{"formula": "LiHg2GaTe4", "sg": "I-4, No. 82", "xc": "r²SCAN", "calculated band gap Eg [eV]": 0.89}
{"formula": "Ba2Ir3Pt", "sg": "R-3m, No. 166", "xc": "GGA-PBEsol", "calculated band gap Eg [eV]": 0.00}